Formula  System  Functional  Remark  Common logarithm of the high-pressure limiting rate coefficient in cm³ molecule⁻¹ s⁻¹ at 100 °C  Common logarithm of the high-pressure limiting rate coefficient in cm³ molecule⁻¹ s⁻¹ at 200 °C  Common logarithm of the high-pressure limiting rate coefficient in cm³ molecule⁻¹ s⁻¹ at 300 °C  Common logarithm of the high-pressure limiting rate coefficient in cm³ molecule⁻¹ s⁻¹ at 400 °C
gas-phase silylation Mo((CH3)3CN)2(N(CH3)2)2 + SiH4 → Mo((CH3)3CN)2(N(CH3)2)(SiH3) + HN(CH3)2  -  transition-state theory with Eckart tunneling on PBE0-D3(BJ)//ωB97X-D3(BJ)  not checked against measurements  -29.9  -26.5  -24.2  -22.6
homogeneous gas reaction in which MoOF4 and AlH3 swap ligands to yield MoH(O)F3 and AlH2F  -  transition-state theory with Eckart tunneling on PBE0-D3(BJ)//ωB97X-D3(BJ)  not checked against measurements; in ωB97M-V at 300 °C it's limited by collisions, so only an upper bound; overstated, as the saddle lies below the reactants; the pair may be trapped as a complex  -9.4  -9.3  -9.3  -9.2
homogeneous gas reaction in which WF6 and AlH(CH3)2 swap ligands to yield WHF5 and Al(CH3)2F  -  transition-state theory with Eckart tunneling on CCSD(T)//ωB97X-D3(BJ)  not checked against measurements; overstated, as the saddle lies below the reactants; its basis overbinds saddles with such heavy atoms, so the barrier is probably too low  -14.5  -14.4  -14.3  -14.2
the gas-phase abstraction Cu(iPr-amd) + CH3 → Cu(CH3CH(CH3)NC(CH3)NC(CH3)CH3) + CH4  iPr-amd: N,N'-diisopropylacetamidinate  transition-state theory with Eckart tunneling on ωB97M-V//ωB97X-D3(BJ)  not checked against measurements; overstated, as the saddle lies below the reactants  -10.3  -10.9  -11.3  -11.5